First-principles data

1. GaIn2P3 (Imm2), thickness: 1500, lifetime: 10: DEVSIM tandem PCE 35.7 %, Jsc of the top sub-cell 20.9 mA/cm², Si bottom-cell J_sc 21.8 mA/cm², V_oc,top 1.23 V
2. AlGaN2 (P3m1), density: 18, kelvin: 300, masses: electron 0.25 hole 2.75: py-sc-fermi base-10 logarithm of the conduction-band electron concentration (cm⁻³) at T = 300 K 17.1
3. cubic CsGeBr3 (Pm-3m): DFT (r2SCAN) volume 34.0 A^3/atom
4. 2H-ZnS: DFT (r2SCAN) energy of the magnesium compound's zinc blende above its rock salt in r2SCAN 63 meV per formula unit, energy of the host's rock salt above its zinc blende in r2SCAN 622 meV per formula unit
5. Ga4As3P (P-43m), gap: own, wavelength: 589, thickness: 500: PBE with spin-orbit coupling double refraction at a wavelength of 589 nm with spin-orbit effects included 0.000
6. MnLiPO4 (Pnma): DFT (r2SCAN) E_form -2.43 eV per atom
7. ZnMg3O4 (Pm-3m): DFT (r2SCAN) electron effective mass 0.31 mₑ